DFT results

r2SCAN run on CeAg3Sb2 in P-3m1 finished: net magnetic moment = 0.2 μB/atom